First-principles data

Mg3Pt2Au [P4/mmm], (110) in-plane biaxial strain of -0.75% by PET-OMAD-S (machine-learned potential) => average volume per atom 15.8 Å³ per atom
TiCu2Pt [P4mm] by DFT-PBEsol => lowest optical-branch frequency at the BZ center (negative for an imaginary mode) 107.6 cm^-1